## Cu in place of Al at the Σ = 7 (321) symmetric tilt grain boundary (tilt axis [-111]) in CsCl-type RuAl, energetically preferred site, 1.00 nm² of boundary area per solute atom
DFT (r2SCAN) results
distance from the Cu solute to the nearest Ru atom: 2.52 Å
distance from the Cu solute to the nearest Al atom: 2.60 Å
Bader partial charge of the Cu impurity atom: -0.09 e
μ_Hirshfeld(Cu solute): 0.00 μB
Voronoi volume of the Cu solute: 13.6 Å³